Calculated properties

formula  space group  case  functional  remark  result
dissociation of [FeF<sub>2</sub>(H<sub>2</sub>O)<sub>4</sub>]⁺ into [FeF<sub>2</sub>(OH)(H<sub>2</sub>O)<sub>3</sub>] and H⁺ in aqueous solution  -  -  LC-ωPBE-D3(BJ)/SMD//B3LYP-D4 with no outer waters and a literature proton hydration energy  the same calculation in ωB97M-V/SMD missed its lab check; the method's mean absolute error on like measurements is 4.1 log units  pKa (25 °C) 4.2
H at the Σ3 (110) twist grain boundary in bcc Mo  -  one solute atom per 0.84 nm²  RPBE  the same calculation in r2SCAN missed its lab check  segregation energy at the most stable site, relative to an interstitial site in bulk Mo (negative = favorable segregation) -0.52 eV
single HCl molecule on suspended graphene with a one-ring hexavacancy whose 6 edge carbons are substituted by nitrogen  -  -  RPBE-D3(0) on r2SCAN+rVV10 geometries  r2SCAN+rVV10 missed its lab check on the few such cases measured  ΔE<sub>ads</sub> in the physisorption well (negative when bound) -0.460 eV
Ru(CH3C(O)CC(CH3)O) adsorbed on Ru/Si-terminated CsCl-type RuSi(110)  -  -  rev-vdW-DF2  -  q<sub>ads</sub> (Bader) -0.85 e; adsorbate-induced work function change, one adsorbate per 0.97 nm² -0.55 eV; highest unscaled harmonic adsorbate frequency ω<sub>max</sub> 3060 cm^-1
α-AlF3(01-12) at its fivefold site  -  reaction AlCl2* + F* + SiCl4(g) → AlCl3* + SiFCl3(g) at a top Al atom (originally bonded to 5 F), 1.92 nm² cell  ωB97M-V//r2SCAN+rVV10  not checked against measurements; a state may be metastable  ΔE<sub>rxn</sub> for the ligand-uptake step 1.16 eV
bixbyite In<sub>2</sub>O<sub>3</sub>  Ia-3, cubic  nitrogen interstitial, charge 0, C1 symmetry, local vibrational mode: the highest of 3, mainly a stretch of O-N  r2SCAN  its lab check passed, but had no case like this  harmonic wavenumber 1158 cm^-1; harmonic LVM frequency (defect nitrogen as ¹⁵N instead of ¹⁴N) 1139 cm^-1; harmonic wavenumber after ¹⁶O → ¹⁸O isotopic substitution of one oxygen atom 1.35 Å from the defect's nitrogen 1126 cm^-1
low-density non-crystalline InGaZnO<sub>4</sub> (mass density 5.53 g/cm³)  -  In atom (bonded to 6 O at 2.11 to 2.25 Å), pristine, quenched model 7  r2SCAN  such values missed their lab check, which had only other elements; a learned potential made the glass  C_Q(¹¹⁵In) -112 MHz; EFG asymmetry parameter η 0.34
polar dissociation of an isolated Sb(CF<sub>3</sub>)Cl<sub>2</sub> molecule to SbCl<sub>2</sub>⁺ and CF<sub>3</sub>⁻ by electron impact  -  -  B2GP-PLYP-D3(BJ)//ωB97X-D3(BJ)  not checked against measurements  thermodynamic threshold (T = 0 K) 8.82 eV
a 2-atom Sn cluster on bare θ-TaN(0001), ending in Ta  -  lowest form found, unreacted with the surface  PBEsol  the same calculation in r2SCAN+rVV10 missed its lab check; the program warned about an electronic state  E<sub>bind</sub> per atom, free-atom reference (positive = stable) 4.96 eV
gaseous ZnClI⁺  -  doublet, cation of: chloroiodozinc  ωB97X-D3(BJ)  -  zero-point vibrational energy (ZPVE) 0.050 eV
pair of neutral Pd and Ir atoms in vacuum  -  most stable electronic state found, E = 0 for the dissociated atoms  scalar-relativistic MP2  not checked against measurements  potential energy of interaction with the atoms 0.4 Å apart 7940.4 eV; potential energy of interaction with the atoms 1 Å apart 254.3 eV
(010) YF<sub>3</sub>  -  reaction Y* + 3 F* + pyridine(g) → Y vacancy + YF3(py)(g) (py = pyridine) at a top Y atom (originally bonded to 8 F), surface area of 1.66 nm² per cell  ωB97M-V//r2SCAN+rVV10  not checked against measurements  ΔE<sub>overall</sub> per atom removed 5.20 eV
tetragonal (P4mm) BaTiO<sub>3</sub>(001) sandwiched between SrO-terminated SrMoO<sub>3</sub>(001) electrodes under short-circuit conditions  -  17 cation planes thick, ending in TiO2, cubic perovskite SrMoO3 strained to fit the film, abrupt single-domain model, planes counted from the interface that the polarization points away from  r2SCAN+rVV10  not checked against measurements  mean Bader charge per cation in cation plane 7 2.30 e; mean Bader charge per cation in cation plane 8 1.56 e; mean Bader charge per cation in cation plane 9 2.30 e; mean Bader charge per cation in cation plane 10 1.56 e; mean Bader charge per cation in cation plane 11 2.29 e; mean Bader charge per cation in cation plane 12 1.56 e
rutile SnO<sub>2</sub>  P4<sub>2</sub>/mnm, tetragonal  fluorine atom occupying an oxygen lattice site adjacent to a tin vacancy, charge -2, spin 1/2, about C1 symmetry, nucleus: Sn with 6 O at 1.97 to 2.10 Å, 5.05 Å from the atom with the most spin  HSE06  the isotropic part lacks core polarization  isotropic ¹¹⁹Sn hyperfine coupling constant A<sub>iso</sub> 12.3 MHz; axial hyperfine parameter b(¹¹⁹Sn) in A∥ = a + 2b -0.86 MHz
formation of H* and I* from HI* on the Si-terminated IrSi(011) slab (bulk lattice parameters b < a < c)  -  -  harmonic transition-state theory on optB88-vdW//rev-vdW-DF2  the same calculation in rev-vdW-DF2 missed its lab check on barriers; the saddle is mainly another motion than the bond's breaking  decadic logarithm of the forward rate coefficient in s⁻¹ at 200 °C 12.0; decadic logarithm of the forward rate coefficient in s⁻¹ at 300 °C 12.2; decadic logarithm of the forward rate coefficient in s⁻¹ at 400 °C 12.3; log10 of the reverse reaction rate per site in s⁻¹ at unit coverages and 300 °C 1.4; log10 of the reactive sticking coefficient at 300 °C 0.0
magnesium oxide (MgO)  -  magnesium–oxygen divacancy, charge 0, atom: Mg with 5 O at 1.96 to 2.06 Å, 2.3 Å from the defect  HSE06 ΔSCF on r2SCAN geometries  such values missed their lab check, which had only other elements; the frozen core may make Mg's shifts 10 to 20% too large  Mg 2p XPS chemical shift relative to the defect-free host 0.49 eV
the reaction N(CH3)3* → CH3N(CH2)CH3* + H* on Al-terminated RuAl(100)  -  -  harmonic transition-state theory on rev-vdW-DF2  this method missed its lab check on barriers  decadic logarithm of the forward rate coefficient in s⁻¹ at 200 °C -0.6; decadic logarithm of the forward rate coefficient in s⁻¹ at 300 °C 1.7; decadic logarithm of the forward rate coefficient in s⁻¹ at 400 °C 3.3; log10 of the reverse reaction rate per site in s⁻¹ at unit coverages and 300 °C 0.3; log10 of the reactive sticking coefficient at 300 °C -7.1
bare monoclinic WO3(001)  -  ordered monolayer of the phosphonic acid C12H24F3O3P (R-PO(OH)2 → RPO3H* + H*, R = 12,12,12-trifluorododecyl, H* on a surface anion), 3.69 molecules per nm², 2 per cell  optB88-vdW on rev-vdW-DF2 geometries  not checked against measurements; protons moved, so the layer isn't quite the equation's product  reaction energy per molecule relative to the uncoated surface and gas-phase molecules (negative = favorable) -3.47 eV
reaction Cu(hfac)* → Cu* + hfac* on Cu(111)  -  hfac: hexafluoroacetylacetonate  RPBE//rev-vdW-DF2  -  activation energy (E<sub>a</sub>) relative to the adsorbed reactant state 1.07 eV
free-standing slab model of the anatase (I41/amd) TiO<sub>2</sub> (100) surface containing 7 cation layers  -  without adsorbed species  one-shot HSE06 on r2SCAN+rVV10 orbitals and geometries  this method missed its lab check; the k-mesh can miss a band edge  E<sub>vac</sub> − E<sub>VBM</sub>(bulk) averaged over both surfaces 8.07 eV
fcc Ir  Fm-3m  Ti on Ir's site  PBEsol  this method missed its lab check  isotropic elastic dipole (positive for lattice expansion) 0.6 eV
α-cristobalite SiO2(101) with 4.9 single silanols per nm²  -  etch step (*NH)(*O)2SiF + HF(g) + NH3(g) → (*NH)(*O)SiF2 + *OH + NH3(g) (HF breaking the Si-O back bond, with NH3 as the proton's relay; NH in place of one of the site's O neighbours), 1.63 nm² cell  HSE06-D3(BJ)//r2SCAN+rVV10  not checked against measurements; a better way to the gas may need less  E<sub>des</sub> of the gaseous product 0.55 eV
Y/H co-substituted polar orthorhombic Hf<sub>0.5</sub>Zr<sub>0.5</sub>O<sub>2</sub>, Y at 3.12% of the cation sublattice and H at 1.56% of the anion sublattice  -  fully relaxed, one Zr<sub>16</sub>Hf<sub>15</sub>YO<sub>63</sub>H special quasirandom structure (SQS), single-domain, x_1 along the long axis and x_3 along P, with P referenced to fluorite  LDA  not checked against measurements  elastic constant C<sub>44</sub> 89 GPa; elastic constant C<sub>55</sub> 94 GPa; elastic constant C<sub>66</sub> 132 GPa
Ga<sub>2</sub>O<sub>3</sub> in the amorphous phase  -  O atom (bonded to 3 Ga; 3.03 Å from the defect) at an O vacancy holding one H (charge +1; as H on metal; the missing O was bonded to 3 Ga; nearest metals Ga at 1.8 Å, Ga at 2.0 Å, Ga at 2.3 Å, Ga at 3.1 Å and Ga at 3.2 Å)  HSE06 on r2SCAN geometries  such values missed their lab check; a learned potential made the glass  ¹⁷O quadrupole coupling constant (C_Q) 5.64 MHz
amorphous indium zinc oxide with an atomic In:Zn ratio of 1:2  -  Zn atom (bonded to 4 O at 1.95 to 2.00 Å) (the higher in coupling of 2 such), pristine, quenched model 1  r2SCAN  such values missed their lab check; a learned potential made the glass; the sign means little, as η is near 1  ⁶⁷Zn C_Q 10.6 MHz; EFG asymmetry parameter η 0.91
the reaction CNH2* → NH2* + C* on Ni-terminated δ-Ni2Si(100) (axes b < a < c)  -  -  optB88-vdW//rev-vdW-DF2  the same calculation in rev-vdW-DF2 missed its lab check; the surface itself rearranges  activation energy (E<sub>a</sub>) relative to the adsorbed reactant state 1.17 eV
gas-phase dissociative electron attachment e⁻ + ZrCl3(acac) → ZrCl3 + acac⁻  -  acac: acetylacetonato  B2GP-PLYP-D3(BJ)//ωB97X-D3(BJ)  not checked against measurements  thermodynamic threshold (T = 0 K) 2.57 eV
Ta impurity at the (11-21) symmetric tilt boundary with [1-100] tilt axis in hexagonal close-packed Ru  -  one impurity atom per 0.84 nm²  PBEsol  the same calculation in r2SCAN missed its lab check  segregation energy at the preferred site with respect to the substitutional position in bulk Ru (negative = exothermic) -0.34 eV
sublimation of 1/2 Ga<sub>2</sub>I<sub>6</sub>(s) to GaI<sub>3</sub>(g)  -  molecular solid crystallizing in P21/c, primitive cell containing 2 formula units  rev-vdW-DF2  this method missed its lab check on differences between like compounds; probably too high, as the crystal has no thermal expansion or disorder  ΔS<sub>subl</sub> (T = 298 K, P = 1 bar) 177 J/(mol K)
an N dangling bond (backed by two Ga and one Al) near the interface of Si3N4 on the polar faces of Al0.25Ga0.75N  -  1.0 Å into the Al0.25Ga0.75N from interface 2, the N face, (000-1), of Al0.25Ga0.75N against Si3N4, total charge +1, reaction: N-H + H on an anion → bare N + H2  r2SCAN  one path at one site in one model; the bonds that change differ from those named; a doubtful saddle; no saddle lies above both ends; more than one step, with one saddle converged; the path dips below its start; a lower spin state wasn't relaxed; not checked against measurements  activation energy of the forward reaction 4.03 eV
polar o-Hf<sub>0.5</sub>Zr<sub>0.5</sub>O<sub>2</sub> with 6.25% of the cations replaced by La and 1.56% of the O sites left vacant as compensation  -  epitaxially strained to the (111) plane of the polar phase at -2% biaxial strain, in its own lowest-energy orientation, single Hf<sub>15</sub>Zr<sub>15</sub>La<sub>2</sub>O<sub>63</sub> SQS  r2SCAN+rVV10  -  effective coordination number of O 3.3; average bond length l<sub>av</sub> of O 2.127 Å
appearance of Ti⁺ from gas-phase TiBr under electron impact (co-products: Br + 2 e⁻)  -  -  r2SCAN-D4//ωB97X-D3(BJ)  not checked against measurements; includes a large, rough spin-orbit shift  thermodynamic threshold (T = 0 K) 10.65 eV